Simulation summary

Within PBE0-D3(BJ)//ωB97X-D3(BJ), the gas-phase dissociative electron attachment e⁻ + SnMe2(iPr) → SnMe(iPr) + CH3⁻ (remark: not checked against measurements) is found to have a thermochemical threshold energy at 0 K of 1.83 eV.

Within DFT (PBEsol), diffusion of the Si self-interstitial along the (110) twin boundary in MnP-type NiSi (remark: not checked against measurements; the defect's lowest form includes an antisite, and might come apart) is found to have a migration barrier (along [001]) of 1.35 eV.

The etch step (*Ge)2(*GeH)Si(OH) + H2O(g) + H2O(g) → (*Ge)(*GeH)Si(OH)2 + *GeH + H2O(g) (H2O breaking the Si-Ge back bond, with a second H2O as the proton's relay) on dimerized Si0.5Ge0.5(100)-(2×1) with all dimer atoms singly capped by hydrogen (Si site, starting coordination 1 O (1.66 Å) + 3 Ge (2.39, 2.39, 2.46 Å), rupture of the 2.39 Å bond, lateral cell area 1.22 nm²) was studied in r2SCAN+rVV10 (remark: its k-points omit Γ, so the gap may be too wide; one random arrangement of the alloy), where its lowest unoccupied level of the slab (after the step, with any gaseous product gone, relative to vacuum) equals -3.20 eV.

Within harmonic transition-state theory on rev-vdW-DF2, the reaction Al(CH3CH(CH2)CH3)(N(CH3)2)* → Al(CH3CH(CH2)CH3)* + N(CH3)2* on Al-terminated Al3Ti(110) (remark: this method missed its lab check on barriers) is found to have a log10 of the forward rate constant in s⁻¹ (200 °C) of 4.6, a log10 of the forward rate constant in s⁻¹ (300 °C) of 6.1, a log10 of the forward rate constant in s⁻¹ (400 °C) of 7.2 and a log10 of the backward rate constant in s⁻¹ (300 °C, per site at unit coverages) of 8.1.

the reaction of H2O2 with GeH2(GeH3)2 in water to give H2O and GeH2(GeH3)(OGeH3) (pure water as a continuum only, non-dissociated solutes at 1 mol/L) was studied in PBE0-D3(BJ)/SMD//B3LYP-D4 (remark: checked against only a few measurements), where its Gibbs energy of reaction at 25 °C equals -325.2 kJ/mol.

An O atom (bonded to 1 In, 1 Ga and 2 Zn; 3.84 Å from the defect) at interstitial H (charge -1; as a hydroxyl; nearest metals Zn at 2.3 Å, Ga at 2.5 Å, Zn at 2.8 Å, Ga at 2.9 Å and Ga at 3.2 Å) in amorphous InGaZnO4 was studied in DFT (r2SCAN) (remark: such values missed their lab check; a learned potential made the glass; it may ionize in a larger cell; metals trap two of the electrons, and in HSE06 such forms are almost never as stable as charge +1; includes a lasting rearrangement of the glass), where its quadrupole coupling C_Q of ¹⁷O equals -1.83 MHz and its field-gradient asymmetry η equals 0.61.

Within rev-vdW-DF2//r2SCAN+rVV10, the reaction HCl(g) → Cl(surface) + 1/2 H2(g) on copper (111) surface, bare before adsorption, with 1.5 × 10¹⁴ Cl atoms/cm² adsorbed (0.66 nm² surface cell) (remark: r2SCAN+rVV10 missed its lab check) is found to have a mean reaction energy (from zero up to this coverage) of -1.05 eV.

Within HSE06 (relaxed in HSE06), interstitial O in amorphous In-Zn oxide (In:Zn = 1:5) (at a site where it rests at charge 0 as a peroxide ion, with O bonded to In at 2.19 Å, Zn at 2.32 Å, and O bonded to Zn at 1.99 Å, Zn at 2.02 Å, In at 2.34 Å, Fermi level at the conduction band minimum, against ½O2) (remark: a learned potential made the glass; not checked against measurements, and a related check on crystals missed; one site in one model; includes a lasting rearrangement of the glass) is found to have a formation energy (charge 0) of 0.75 eV.

Within r2SCAN+rVV10, single Ru adatom on a free-standing pristine 1H-WS2 monolayer (TS for passing through the sheet) is found to have a distance from the sheet's mid-plane of 0.65 Å, a Bader charge of Ru of 0.22 e, a Hirshfeld moment of Ru of 0.00 μB, a net spin moment of 0 μB, a shortest Ru-S distance of 2.23 Å and a shortest Ru-W distance of 2.39 Å.

Tricarbonyl(trimethylenemethane)ruthenium adsorbed on a full inhibitor layer of acetic acid (bound by AcOH + OH* → C2H3O2* + H2O; 6.7 per nm²) on amorphous HfO2 with 6.7 OH/nm² (1.19 nm² supercell) was studied in transition-state theory on ωB97M-V//r2SCAN+rVV10 (remark: not checked against measurements; one patch of a glass that a learned potential made; with estimated vibrations), where its Arrhenius activation energy of molecular desorption (250 °C) equals 0.58 eV, its log10 of the rate constant of molecular desorption in s⁻¹ (150 °C) equals 10.6, its log10 of the rate constant of molecular desorption in s⁻¹ (250 °C) equals 12.0 and its log10 of the rate constant of molecular desorption in s⁻¹ (350 °C) equals 12.8.

Within BEEF-vdW on rescaled rev-vdW-DF2 geometries, a single C-for-Rh substitution 0.5 Å deep in Si-terminated RhSi(011) (MnP prototype) (indexed with b < a < c, C off-site after relaxation) (remark: the same calculation in rev-vdW-DF2 missed its lab check on pure metals) is found to have a substitution energy (C taken from gaseous CH4 minus 2 H2, Rh returned to solid Rh) of 4.80 eV.

the attack of H2SO4(aq) that breaks the Si–N bond of Si(NH2)2F-NHSiH3 (a cluster representing silicon nitride) (explicit solvation by 3 extra waters, 1 molar etchant in preassociated form, associative channel) was studied in ωB97M-V/C-PCM//B3LYP-D4 (remark: this method missed its lab check), where its Gibbs energy of the fourth intermediate relative to the separated reactants (adduct, 25 °C) equals -71.2 kJ/mol, its Gibbs energy of the fifth intermediate relative to the separated reactants (adduct, 25 °C) equals -94.3 kJ/mol, its Gibbs energy of the sixth transition state relative to the separated reactants (3 H transfers, 25 °C) equals -47.0 kJ/mol, its Gibbs energy of the sixth intermediate relative to the separated reactants (adduct, 25 °C) equals -127.9 kJ/mol, its Gibbs energy of the seventh transition state relative to the separated reactants (Si-N breaks, 25 °C) equals -92.2 kJ/mol and its Gibbs energy of the product complex relative to the separated reactants (25 °C) equals -113.9 kJ/mol.